Computed values

Crystal; Case; Method; Remark; Result
O-vacancy–2F complex near the interface of an amorphous Al₂O₃ overlayer on monolayer WSe₂; distance from interface 1 into the amorphous Al₂O₃: 1.7 Å; HISS; "one site in one model; not checked against measurements"; "Eb relative to 2 free F atoms (positive if bound), at fixed charge q = 0 11.37 eV; binding energy (positive if bound) relative to 2 free F atoms (Fermi level at mid-gap of monolayer WSe2) 11.37 eV; binding energy (positive if bound) relative to 2 free F atoms (Fermi level at the CBM of monolayer WSe2) 11.37 eV"
α-cristobalite SiO₂(101) surface with 4.9 single silanol groups per nm²; "band of the torsion of OH bonded to Si (the higher in wavenumber of 2 such; one mode per cell) at the reacting site after the step Hf-O-H* + InMe3 → Hf-O-InMe2* + CH4 (earlier: HfCl4 binds at O-H and loses Cl as HCl, then H2O replaces the grafted group's Cl with OH, releasing HCl (three times)), cell covering 1.6 square nanometres"; rev-vdW-DF2; "not checked against measurements; the product may have lower forms"; integrated IR absorption intensity per cell, polarised along the surface normal 0.6 km/mol
monoclinic HfO₂; defect pair of a C dopant on an O site and a Sn dopant on a Hf site, most favourable atomic arrangement for each defect charge; r²SCAN; not checked against measurements; "lowest eigenvalue of the elastic dipole tensor in charge state -2, with the Fermi level at the VBM (positive for lattice expansion) 5.6 eV; middle eigenvalue of the elastic dipole tensor, charge state -2, EF at the valence band maximum (positive for lattice expansion) 12.6 eV; P1 in the -2 charge state for EF = Ev (elastic dipole principal values ordered P1 ≥ P2 ≥ P3, positive for dilatation of the crystal) 20.9 eV"
corundum (Al₂O₃); defect pair of a La dopant on an Al site and a Zr dopant on an Al site, charge 0, spin 1/2, about C3 symmetry, nucleus: Zr with 6 O at 2.08 to 2.13 Å, part of the defect and with the most spin; HSE; "hardly checked against measurements for such a metal; the orbital term is left out, and may be large; the isotropic part lacks core polarization"; axial hyperfine parameter b of ⁹¹Zr (defined by A∥ = a + 2b) -17.6 MHz
an As dangling bond (backed by two Ga) with S in place of the As near the interface of Al2O3 on As-terminated GaAs(001); 0.7 Å into the GaAs from interface 1, the upper As-terminated (001) face of GaAs against Al2O3; TASK; "one site in one model; shallow levels aren't counted"; charge state with the lowest formation energy at every Fermi level in the GaAs gap 0.00 e
carbon substituted for silicon at the (114)[11̄0] symmetrical tilt grain boundary in C11b-structured WSi₂; solute on the Si site 0.4 Å away from the interface plane, boundary area of 0.82 nm² per solute atom; r²SCAN; "not checked against measurements; the solute relaxes over 1 Å off that site"; segregation energy E_seg (zero: solute substituting in bulk WSi₂, negative: bound) -2.47 eV
the reaction Pt(CH3)3(Cp)* → Pt(CH3)3* + (Cp)* on Si-terminated PtSi(011) (axes b < a < c) precovered with 15.8 Si per nm²; 1.58 nm² cell; harmonic transition-state theory on RPBE//rev-vdW-DF2; "the search may have missed a lower arrangement of the layer; DFT didn't follow the whole path; may be too fast, as any rise to the separated fragments isn't counted"; log10 of the reactive sticking coefficient at 300 °C -16.5
the transition state of the gas-phase protolysis GeH3NH2 + NH3 → GeH2(NH2)2 + H2; singlet path; ωB97X-D3(BJ); -; "d(Ge–H) of the breaking bond 2.05 angstrom; MBO(Ge–H) for the breaking bond 0.43; d(H–N) of the breaking bond 1.18 angstrom; MBO(H–N) for the breaking bond 0.54; length of the forming Ge–N bond 1.99 angstrom; Mayer bond order of the developing germanium–nitrogen bond 0.64"